Calculated properties

Si2GeSn (space group Pmm2) (+3% biaxial strain in the (001) plane) was studied in PET-MAD-S 1.6 (machine-learned potential), where its lowest optical phonon at the zone centre (negative if imaginary) equals 98.23 cm⁻¹.